DFT results

Q: What does DFT-r2SCAN give for orthorhombic ordered Zr$_{0.25}$Ti$_{0.75}$Si$_2$ [Amm2, No. 38] (uniaxial [100] strain of +0.75%)?
A: The maximum first-shell Si–neighbour separation r$_{max}$ is 3.169 angstrom and the ⟨ε$_⊥$⟩ is -0.187 %.

Task: estimate the DFT-PBE result for C54 TiSi2 [Fddd] (-3% uniaxial strain along [001]).
Answer: maximum first-shell Si–neighbour separation r$_{max}$ 2.809 angstrom and ⟨ε$_⊥$⟩ 0.501 %

Q: What does PBE+D3(BJ) give for orthorhombic CO$_4$Si [Cmmm, No. 65] (P = 1 GPa)?
A: The maximum first-shell Si–neighbour separation r$_{max}$ is 1.669 angstrom and the ΔV/V is -1.479 %.

Task: estimate the DFT-PBE result for orthorhombic ordered Sn$_{0.25}$Si$_{0.75}$ [Pmma, No. 51] (uniaxial [010] strain of +3%).
Answer: maximum first-shell Si–neighbour separation r$_{max}$ 2.595 angstrom and ⟨ε$_⊥$⟩ -0.881 %